DFT results

[LDA (VWN)] Nb₂TaTi₃GeSi₂ (space group Amm2) (remark: doubtful: it includes the strain energy of another functional's geometry): formation energy referenced to the P6̄2m phases of Ti₃Nb₃GeSi₂ and Ti₃Ta₃GeSi₂ = -0.221 meV atom⁻¹